Simulation summary

TiN(100) (bare) vs. a-Si<sub>3</sub>N<sub>4</sub> (NH<sub>2</sub>: 4.3 nm⁻², NH: 4.3 nm⁻²), initial uptake of (2,4-dimethylpentadienyl)(ethylcyclopentadienyl)ruthenium after the inhibitor acetylacetone (enol) (100 Pa; a full layer wherever it stays), precursor at 10 Pa by transition-state theory on rev-vdW-DF2//r2SCAN+rVV10 (no better than guessing on published processes) (remark: this method missed its lab check on sticking probabilities; first steps on ideal surfaces, not a film's selectivity; one patch of a glass that a learned potential made; the slab has a lower form; this approach missed its lab check on selectivity; uptake on Si3N4 may be too low; uptake on TiN(100) is rough) => log10(rate on TiN(100) / rate on Si<sub>3</sub>N<sub>4</sub>) at 250 °C -41.4, log10(rate on TiN(100) / rate on Si<sub>3</sub>N<sub>4</sub>) at 350 °C -35.7